DFT results

| compound | system | theory | remark | result |
|---|---|---|---|---|
| O-enriched TiN(001)/monoclinic ZrO2(010)/TiN(001) heterostructure (O excess of 5.5 nm⁻²) | interstitial F (2.1 Å into the monoclinic ZrO2(010) from the electrode's outer plane; nearest its centre are F at 0.0 Å, Ti at 2.1 Å and Zr at 2.2 Å) in a stack | PBEsol on r²SCAN geometries | atoms' shifts narrowly missed their lab check; one small model of the interface; includes a wider rearrangement of the stack | initial-state shift in the 1s binding energy of one oxygen atom caused by the defect centered 2.7 Å away 0.26 eV; initial-state shift in the 1s binding energy of one nitrogen atom caused by the defect centered 2.8 Å away -0.09 eV; initial-state shift in the 2p binding energy of one titanium atom caused by the defect centered 2.8 Å away 0.14 eV; initial-state shift in the 1s binding energy of one oxygen atom caused by the defect centered 3.0 Å away -0.01 eV; initial-state shift in the 3d binding energy of one zirconium atom caused by the defect centered 3.1 Å away -0.13 eV; initial-state shift in the 1s binding energy of one oxygen atom caused by the defect centered 3.3 Å away -0.06 eV |
| monoclinic ZrO2 | diffusion of interstitial Fe, path: the lowest for long-range travel along one line, charge +3 | DFT-HSE06 | a change of spin could lower the barrier; a rival form or path lies close; the supercell may bias an open shell's anisotropy; not checked against measurements | rate of change of the diffusion barrier with equibiaxial tensile strain in the (001) plane 63 meV/%; strain derivative of the migration barrier for uniaxial stress along [100] (tensile strain positive) 52 meV/% |